Relaxed structures from a DFT study of Si on N's site in GaAl7N8 (Cm)

They can include metastable forms and reference structures, such as a clean host or a free molecule. Learned potentials proposed many of the starting structures, and made any amorphous part.

A periodic cell (Al28Ga4N31Si, charge +3), relaxed in r2SCAN with forces of up to 0.14 eV/Å left:
64
Lattice="-5.0094 -6.2314 -5.3961 5.0094 -6.2314 5.3961 -5.0098 -6.2314 5.3975" pbc="T T T"
Al -3.509 -6.237 -3.67
Al -5.131 -7.91 -2.653
N -4.405 -6.237 -1.978
N -4.367 -9.348 -1.794
Al -2.487 -9.345 -1.752
Al -2.487 -3.13 -1.752
Si -2.497 -6.238 -1.546
N -2.031 -12.469 0.027
Ga -4.927 -9.288 0.034
Al 0.034 -9.344 0.044
N -6.884 -9.219 -0.019
Al -4.94 -6.237 0.002
Al 0.034 -3.13 0.044
Al -5.003 -12.469 0.063
N -1.873 -9.327 0.054
N -1.873 -3.147 0.054
N -6.995 -12.469 0.155
Ga -0.161 -6.237 0.265
Al -7.288 -10.713 0.841
Al -2.561 -10.889 0.939
N -4.282 -7.716 0.936
N 0.688 -10.953 0.968
N -4.469 -10.926 0.987
N 0.662 -7.876 1.008
Al -2.378 -7.744 1.006
Al -2.378 -4.73 1.007
N 0.662 -4.598 1.009
N 0.688 -1.521 0.968
N -1.965 -14.015 2.721
N -7.001 -13.902 2.724
N -7.001 -11.036 2.724
N -1.965 -10.922 2.721
Al -0.121 -10.796 2.743
Al -4.985 -7.794 2.704
Al -5.016 -13.992 2.797
Al -5.017 -10.945 2.798
N -1.891 -7.82 2.833
Al 0.01 -7.793 2.772
N -1.891 -4.654 2.833
Al 0.01 -4.682 2.773
N -4.445 -15.583 3.638
Al -2.548 -15.556 3.621
N -4.445 -9.354 3.638
Al -2.548 -9.381 3.621
N 0.642 -9.358 3.602
N -4.383 -6.237 3.562
Al 2.473 -6.238 3.599
N -4.472 -12.469 3.724
Al -2.554 -12.469 3.671
Al -2.5 -6.237 3.656
N 0.574 -6.237 3.666
Ga 4.856 -6.237 5.262
N -1.834 -12.469 5.414
N -1.875 -9.487 5.377
Ga 0.081 -9.418 5.43
Al -2.28 -7.994 6.237
Al -2.482 -13.974 6.344
Al -2.482 -10.964 6.344
N 0.728 -10.99 6.332
Al 2.449 -7.817 6.335
N 0.54 -7.781 6.383
N -1.876 -14.04 8.134
N -1.876 -10.898 8.134
Al 0.025 -10.912 8.1
